Calculated properties

We ran optB88-vdW on the (100) facet of GaAlSb₂ (space group Pca2₁) (15.0 Å thick) (remark: doubtful: it includes the strain energy of another functional's geometry) and found that its surface energy σ is 0.6 J m⁻².
We ran HSE12s+SOC on the (100) surface of CoNiInSb (space group P21) (14.6 Å film) (remark: doubtful: it includes the strain energy of another functional's geometry) and found that its surface energy σ is 0.3 J m⁻².
When the (010) facet of CaNiAl (space group Pbcm) (15.0 Å thick) is calculated with vdW-DF2 (remark: doubtful: it includes the strain energy of another functional's geometry), the surface energy σ is 1.0 J m⁻².
When the (100) facet of LaNiCuAl₂ (space group P4/nmm) (6.3 Å thick) is calculated with SevenNet-0 (machine-learned potential), the surface energy σ is 1.1 J m⁻².
We ran r²SCAN+rVV10 on the (001) facet of Na₂Li₂IrO₄ (space group C2/m) (6.0 Å thick) (remark: doubtful: it includes the strain energy of another functional's geometry) and found that its surface energy σ is 0.6 J m⁻².
We ran HSE on the (110) surface of Y3Pt2Ni (space group P4/mmm) (12.1 Å film) (remark: doubtful: it includes the strain energy of another functional's geometry) and found that its surface energy σ is 1.0 J m⁻².
We ran SCAN+rVV10 on the (100) surface of Fr2SnI4 (space group I4/mmm) (12.3 Å film) (remark: doubtful: it includes the strain energy of another functional's geometry) and found that its surface energy σ is 0.1 J m⁻².
When the (11-20) surface of Pt2NiCuAl6 (space group P3m1) (4.1 Å film) is calculated with r²SCAN, the surface energy σ is 1.6 J m⁻².